Crystal & Symmetry & System & Functional & Remark & Result \\
\hline
Al$_2$PAs & Pm, monoclinic & constrained to the Ga$_2$PAs lattice & PBEsol & - & average nearest-neighbor distance 2.386 Å; average distance from the Al site to its 4 nearest neighbors 2.402 Å \\
GeSe (germanium selenide) & Pnma, orthorhombic & constrained to the GeS lattice & r²SCAN+rVV10 & - & average nearest-neighbor distance 2.505 Å; average distance from the Se site to its 3 nearest neighbors 2.522 Å \\
In2Al3P3As2 & R3m & +2.4% biaxial strain in the (0001) plane, other dimensions held & PBEsol & - & average nearest-neighbor distance 2.441 Å; d$_{min}$(As–first shell) 2.514 Å; largest As–ligand distance in the first coordination shell 2.656 Å \\
VCrCl$_6$ & - & ultrathin sheet, uniaxially strained in-plane by -0.5%, normal to a shortest lattice vector & PBEsol & doubtful: the cells may differ in a second way, such as a distortion that only some of them made, so their differences needn't come from the stated change & average nearest-neighbor distance 2.323 Å; thickness d from the bottommost to the topmost atom 2.705 Å; d$_{min}$(Cl–first shell) 2.320 Å; largest Cl–ligand distance in the first coordination shell 2.366 Å; in-plane transverse strain 0.553 % \\
CaF2-type cobalt disilicide & - & -1.5% (111) biaxial strain, out-of-plane dimension fixed & r2SCAN & - & average nearest-neighbor distance 2.275 Å; d$_{min}$(Co–first shell) 2.275 Å; largest Co–ligand distance in the first coordination shell 2.287 Å \\
CaSnO3 & Pm-3m & on the lattice of SrSnO3 & PBE & - & average nearest-neighbor distance 2.226 Å; average distance from the Ca site to its 12 nearest neighbors 2.908 Å \\
InGa3B4O12 & R32 & -2.4% biaxial strain in the (0001) plane, other dimensions held & PBE & - & average nearest-neighbor distance 1.496 Å; d$_{min}$(O–first shell) 1.353 Å; largest O–ligand distance in the first coordination shell 1.377 Å \\
K$_2$Na$_2$OI$_2$ & I4/mmm, tetragonal & +1.8% shear, axes [100] and [001] & r2SCAN & - & average nearest-neighbor distance 2.597 Å; d$_{min}$(Na–first shell) 2.220 Å; largest Na–ligand distance in the first coordination shell 2.220 Å \\
SiC (silicon carbide) & Fm$\bar{3}$m, cubic & constrained to the GeC lattice & PBE & - & average nearest-neighbor distance 2.196 Å; average distance from the Si site to its 6 nearest neighbors 2.196 Å \\
TlAlSb$_2$ & P$\bar{4}$m2, tetragonal & +3% shear, axes [100] and [001] & PBEsol & - & average nearest-neighbor distance 2.724 Å; d$_{min}$(Tl–first shell) 2.842 Å; largest Tl–ligand distance in the first coordination shell 2.867 Å \\
TaMn$_2$ Laves phase & - & +1.6% (0001) biaxial strain, out-of-plane dimension fixed & PBEsol & - & average nearest-neighbor distance 2.497 Å; d$_{min}$(Mn–first shell) 2.332 Å; largest Mn–ligand distance in the first coordination shell 2.491 Å \\
cubic silver oxide & Pn$\bar{3}$m, cubic & +1.2% shear, axes [001] and [110] & PBEsol & - & average nearest-neighbor distance 2.038 Å; d$_{min}$(Ag–first shell) 2.038 Å; largest Ag–ligand distance in the first coordination shell 2.039 Å \\
CdZn$_5$S$_6$ & Cm, monoclinic & +2.4% (100) biaxial strain, out-of-plane dimension fixed & PBE & - & average nearest-neighbor distance 2.401 Å; d$_{min}$(S–first shell) 2.358 Å; largest S–ligand distance in the first coordination shell 2.582 Å \\
Ba2MnFeO6 & P4/mmm & +3% biaxial strain in the (001) plane, other dimensions held & PBEsol & - & average nearest-neighbor distance 2.130 Å; d$_{min}$(Ba–first shell) 2.789 Å; largest Ba–ligand distance in the first coordination shell 2.831 Å \\
HfNb$_2$VO$_8$ & Cmmm, orthorhombic & uniaxially strained by +1.6% along [001], zero transverse strain & PBEsol & - & average nearest-neighbor distance 2.016 Å; d$_{min}$(O–first shell) 1.992 Å; largest O–ligand distance in the first coordination shell 2.080 Å \\
Zn$_3$PbSn$_2$P$_6$ & P$\bar{4}$m2, tetragonal & -3.6% (100) biaxial strain, out-of-plane dimension fixed & PBE & - & average nearest-neighbor distance 2.380 Å; d$_{min}$(Pb–first shell) 2.563 Å; largest Pb–ligand distance in the first coordination shell 2.575 Å \\
TaSe$_2$ (tantalum diselenide) & - & ultrathin sheet, uniaxially strained in-plane by -2%, normal to a shortest lattice vector & PBEsol & - & average nearest-neighbor distance 2.570 Å; thickness d from the bottommost to the topmost atom 3.353 Å; d$_{min}$(Se–first shell) 2.570 Å; largest Se–ligand distance in the first coordination shell 2.589 Å; in-plane transverse strain 0.811 % \\
GaB$_3$N$_2$As$_2$ & Pmm2, orthorhombic & constrained to the GaB$_3$N$_2$P$_2$ lattice & rVV10 & - & average nearest-neighbor distance 1.607 Å; mean first-shell distance at the As site 1.924 Å \\
MnSbSe2I & C2/m & +4.5% biaxial strain in the (001) plane, other dimensions held & PBE & - & average nearest-neighbor distance 2.699 Å; d$_{min}$(Se–first shell) 2.612 Å; largest Se–ligand distance in the first coordination shell 2.921 Å \\
Ti3MoN2 & Imm2 & +3% uniaxial strain along [001], other dimensions held & r2SCAN & - & average nearest-neighbor distance 2.051 Å; d$_{min}$(N–first shell) 2.011 Å; largest N–ligand distance in the first coordination shell 2.096 Å \\
ScN & F-43m & on the lattice of InN & PBE & - & average nearest-neighbor distance 2.189 Å; average distance from the Sc site to its 4 nearest neighbors 2.189 Å \\
Ge$_2$N$_2$O & Cmc2$_1$, orthorhombic & constrained to the Ti$_2$N$_2$O lattice & PBEsol & - & average nearest-neighbor distance 1.846 Å; average distance from the Ge site to its 4 nearest neighbors 1.877 Å \\
RbAu (rubidium auride) & Pm$\bar{3}$m, cubic & constrained to the CsAu lattice & PBEsol & - & average nearest-neighbor distance 3.614 Å; average distance from the Rb site to its 8 nearest neighbors 3.614 Å \\
PbSn$_4$S$_5$ & I4/mmm, tetragonal & +1.5% (001) biaxial strain, out-of-plane dimension fixed & PBEsol & - & average nearest-neighbor distance 2.849 Å; d$_{min}$(S–first shell) 2.823 Å; largest S–ligand distance in the first coordination shell 2.955 Å \\